DFT results

* Pb2TeS (P4/mmm), (110) surface, 6.3 Å film: DFT (PBE) surface energy 0.06 J/m2
* lithium tetrachlorogallate (C2/m): PBE+D3(BJ) volume 20.9 Å³/atom